{"compound": "Sb4N3F3", "space_group": "C2/m", "method": "DFT-PBEsol", "minimum first-shell distance around N [Å]": 2.093, "longest N–X distance (X = first-shell neighbor) [Å]": 3.026}
{"compound": "ordered Ge0.5Si2.5N4", "space_group": "Pm, No. 6", "method": "DFT-r2SCAN", "minimum first-shell distance around N [Å]": 1.712, "longest N–X distance (X = first-shell neighbor) [Å]": 1.830}